First-principles data

Formula	Space group	System	Functional	Remark	Result	observed
4Ha-NbSe2	-	2D sheet, 2-layer-thick film	r²SCAN+D3(BJ)	-	mean distance to the closest neighbouring atom 2.597 Å; z_max − z_min of the atomic positions 9.652 Å; average interlayer distance d 6.322 Å	-
Sn2GeSe6	C2/m	sheet, 2 layers	PBE+D3(BJ)	-	EA 5.5 eV	-
Fe2Ni3	-	(100)-oriented film, ~7 Å thick ({211} of the parent cubic lattice)	DFT (PBEsol)	-	a-axis lattice constant 2.472 Å; lattice parameter b 6.070 Å; mean distance to the closest neighbouring atom 2.395 Å; z_max − z_min of the atomic positions 6.162 Å	-
ordered GaP0.4As0.6	Imm2	(100) surface, 5.9 Å thick	DFT (PBEsol)	-	EA 4.9 eV	-
ordered SnAs0.75P0.25	Pm-3m	neutral As on the Sn site (next to 6 As), 32-site supercell	vdW-DF-cx	-	mean density of states in a window of roughly ±0.4 eV centred on EF 0.370 states/eV per atom	-
HfTiGe2Si2	C2	(100) surface, 8.8 Å thick	DFT-LDA	doubtful: it includes the strain energy of another functional's geometry	surface formation energy 1.8 J/m²	-
Bi4Sb4S6Te3Se3	Pm	-	PET-OMat-S+D3(BJ) (machine-learned potential)	-	V/N 27 Å³ per atom	-
RuCuAg	I4mm	-	DFT (PBEsol)	-	mean density of states in a window of roughly ±0.4 eV centred on EF 0.901 states/eV per atom	-
Hf3W3C5	Cm	Ta substituting for Hf (site 1 of 2), x_Ta = 11.1%	DFT (PBEsol)	-	mean density of states in a window of roughly ±0.4 eV centred on EF 0.353 states/eV per atom	-
zinc-blende ZnS	-	(110) surface, 9.5 Å thick	PBE+D3(BJ)	doubtful: it includes the strain energy of another functional's geometry	surface formation energy 0.8 J/m²	-
CdHgAsI	R3m	(11-20) surface, 4.6 Å film	DFT (PBEsol)	-	EA 3.3 eV	-
MoSeTe	P-6m2	neutral native Te interstitial, 24-atom supercell, elemental reference states	PET-OMAD-S+D3(BJ) (machine-learned potential)	-	E_f 4.1 eV	-
Mn3Ir	P63/mmc	(0001) surface, 5.9 Å film	r2SCAN meta-GGA	doubtful	E_vac − EF 5.1 eV	-
TiTaSi4	F222	neutral Ta vacancy, 48-atom cell, from the pure elements	DFT (PBEsol)	-	E_f 3.6 eV	-
HfZrTi4N6	C2/m	neutral Hf on the Ti site (site 1 of 2), 24-site supercell	r2SCAN meta-GGA	-	mean density of states in a window of roughly ±0.4 eV centred on EF 0.366 states/eV per atom	-
δ-GaSe	P6_3mc	2D sheet, 3-layer-thick film	HSE06 hybrid DFT	-	EA 3.6 eV	GaSe (phase not stated): electron affinity 3.35 eV